DFT results

PSbSnZn (space group Cc) was studied in r2SCAN+rVV10, where its formation energy from the elements equals -0.15 eV per atom.
Within DFT (r2SCAN), AlGe3O8 (space group Immm) is found to have a formation energy from the elements of -1.97 eV per atom.
normal spinel Mg2O4Sn (space group Fd-3m) (element: O) was studied in GIPAW in r2SCAN-L, on the structure from r2SCAN, where its average ¹⁷O chemical shift equals 65 ppm and its maximum ¹⁷O magnetic shielding span (σ_33 − σ_11) equals 47 ppm.
Within hybrid DFT (HSE06), As2MoTe2 (space group P63/mmc) is found to have a computed min. direct gap of 1.42 eV.
Within DFT (r2SCAN), Al3Ru(112) (space group I4/mmm) is found to have an electron work function of 4.46 eV.
Within DFT (r2SCAN), YZr3Mn4Fe16 (space group P-43m) is found to have a highest magnetic moment on any atom of 3.76 μB, a μ_0M of 1.71 T, a modulus of the electron spin polarization P(E_F) of 75 % and a FM stabilisation energy against the most favourable competing order of 115 meV per magnetic atom.
Ba2Sb4Si (space group C2/m) was studied in DFT (r2SCAN), where its bulk modulus B equals 27 GPa.
Mg4S5V (space group I4/m) was studied in hybrid DFT (HSE06), where its computed min. direct gap equals 3.10 eV.
Within r2SCAN+rVV10, As2HgMoSe2 (space group P3m1) is found to have a shear elastic modulus of 21 GPa and a Young modulus of 53 GPa.
Au5CaIn3La2Pd (space group I-4m2) was studied in DFT (r2SCAN), where its width of the energy window where the principal components of Re ε differ in sign equals 0.00 eV, its chroma C* equals 26, its lightness L* equals 85, its a* (+ red, − green) equals -1, its color coordinate b* equals 26 and its plasma energy (minimum over polarisation directions) equals 4.81 eV.
Within r2SCAN with the coupling to phonons, N8NbScZr6 (space group Fm-3m) is found to have a linear specific heat coefficient at the r2SCAN level of 25.54 mJ/(mol K²).
Within DFT (r2SCAN), As2BaFe2(103) (space group I4/mmm) is found to have a γ_surf of 0.70 J/m2.
BaS4W (space group I41/a) was studied in DFT (r2SCAN), where its computed band gap equals 1.77 eV.
Within r2SCAN+rVV10, CsBi (space group P21/c) is found to have a total magnetic moment per atom of 0.00 μ_B/atom.
FNO (space group P212121) was studied in HSE06+D3, where its total magnetic moment per atom equals 0.00 μ_B/atom.
Within DFT (r2SCAN), O9P2Sb2Tl2(210) (space group P-1) is found to have a γ_surf of 0.14 J/m2.